First-principles data

Ru(0001) with 1 ML of H in fcc sites, C atom (in C5H9N2, which has no bond to the surface; bonded to H, C and N; one of 2 alike) of reacted 1,3-dimethylimidazol-2-ylidene (turned into C5H9N2 (with H from the slab, with no bond to the surface)), at a coverage of 0.99/nm² / r2SCAN ΔSCF on r2SCAN+rVV10 geometries (remark: its lab check passed, but had no case like this; other products may be lower; the hole is probably overscreened in this small cell; a charge-transfer final state, so the main line may lie higher) / core-level C 1s binding energy (from the Fermi level, calibrated to one measured line) 286.51 eV
α-cristobalite SiO2(101) surface with 4.9 single silanol groups per nm², C atom (in C10H24MoN3; bonded to 3 H and C; one of 6 alike) of the adsorbed product of the step O-H* + Mo(NtBu)2(NMe2)2 → O-Mo(NtBu)2(NMe2)* + HNMe2, at a coverage of 0.61/nm² / HSE06 ΔSCF on r2SCAN+rVV10 geometries (remark: its lab check passed, but had no case like this; the product may have lower forms) / core-level C 1s binding energy (from the vacuum level of the adsorbate-free surface, calibrated to one measured line) 289.99 eV
hydroxylated wurtzite ZnO(0001) surface with 5.6 OH per nm² in bridge sites, C atom (bonded to H and 2 C; one of 5 alike) of intact adsorbed aniline, at a coverage of 0.92/nm² / HSE06 ΔSCF on r2SCAN+rVV10 geometries (remark: the slab has an unscreened polarization field; the slab's own field lowers the top's lines by roughly 0.2 eV against the substrate's; a bond of the surface opens) / core-level C 1s binding energy (from the vacuum level of the adsorbate-free surface, calibrated to one measured line) 288.54 eV
Si(111), with one H on each top Si atom, C atom (in C2H5; bonded to 3 H and C) of reacted C2H4 (turned into C2H5 (with H from the slab, on Si)), coverage 0.87 per nm² / PBEsol ΔSCF on r2SCAN+rVV10 geometries (remark: other products may be lower) / core-level C 1s binding energy (from the vacuum level of the adsorbate-free surface, calibrated to one measured line) 289.38 eV
O(2×1)/Mo(110) with threefold-hollow adsorption at θ_O = 0.5, C atom (in CHO2; bonded to H and 2 O) of reacted HCOOH (split into CHO2 (on Mo) and H (on O)), at a coverage of 0.89/nm² / RPBE ΔSCF on r2SCAN+rVV10 geometries (remark: other products may be lower) / core-level C 1s binding energy (from the Fermi level, calibrated to one measured line) 286.83 eV
hydroxyl-covered monoclinic ZrO2(-111) with a bridging OH density of 4.5 × 10¹⁴ cm⁻², C atom (bonded to 3 H and O) of intact adsorbed MeOH, at a coverage of 0.75/nm² / r2SCAN ΔSCF on r2SCAN+rVV10 geometries (remark: its lab check passed, but had no case like this; a bond of the surface opens) / core-level C 1s binding energy (from the vacuum level of the adsorbate-free surface, calibrated to one measured line) 291.26 eV
hydroxylated monoclinic HfO2(-111), with 2.3 terminal OH and 2.3 bridging OH per nm², C atom (bonded to H and 2 N; C-N 1.33 to 1.34 Å) of intact adsorbed 1,2,4-triazole, coverage 0.76 per nm² / HSE06 ΔSCF on r2SCAN+rVV10 geometries (remark: its lab check passed, but had no case like this) / core-level C 1s binding energy (from the vacuum level of the adsorbate-free surface, calibrated to one measured line) 291.77 eV
pristine copper (111) substrate, C atom (bonded to 3 H and C) of intact adsorbed Si(nPr)(OMe)3, at a coverage of 0.67/nm² / PBEsol ΔSCF on r2SCAN+rVV10 geometries (remark: its lab check passed, but had no case like this; the hole is probably overscreened in this small cell) / core-level C 1s binding energy (from the Fermi level, calibrated to one measured line) 284.96 eV
bare TiN (100) substrate, C atom (bonded to 3 H and C; one of 2 alike) of intact adsorbed iPrOH, at a coverage of 0.86/nm² / RPBE ΔSCF on r2SCAN+rVV10 geometries (remark: its lab check passed, but had no case like this; the hole is probably overscreened in this small cell) / core-level C 1s binding energy (from the Fermi level, calibrated to one measured line) 286.29 eV
hydroxylated α-Al2O3(0001) slab carrying 15.3 bridging OH groups per square nanometer of surface, C atom (in C4H12NSi; bonded to N and 3 C) of the adsorbed product of the step O-H* + SiH2(NHtBu)2 → O-SiH2(NHtBu)* + tBuNH2, at a coverage of 0.73/nm² / PBEsol ΔSCF on r2SCAN+rVV10 geometries (remark: its lab check passed, but had no case like this; the product may have lower forms) / core-level C 1s binding energy (from the vacuum level of the adsorbate-free surface, calibrated to one measured line) 290.76 eV
gaseous dimethyl disulfide (Me2S2), C atom (bonded to 3 H and S; one of 2 alike), single molecule in vacuum / RPBE ΔSCF on r2SCAN+rVV10 geometries / core-level C 1s binding energy (from the vacuum level, calibrated to one measured line) 291.00 eV / core-level C 1s binding-energy shift (relative to C bonded to 4 H in gaseous CH4) 0.16 eV
β-Si3N4(0001) slab terminated by 6.0 NH2 and 6.0 NH per square nanometer of surface, C atom (in C5H5Mg; bonded to H, 2 C and Mg; one of 2 alike) of the adsorbed product of the step N-H* + MgCp2 → N-Mg(C5H5)* + CpH, at a coverage of 0.67/nm² / HSE06 ΔSCF on r2SCAN+rVV10 geometries (remark: its lab check passed, but had no case like this; the product may have lower forms) / core-level C 1s binding energy (from the vacuum level of the adsorbate-free surface, calibrated to one measured line) 287.77 eV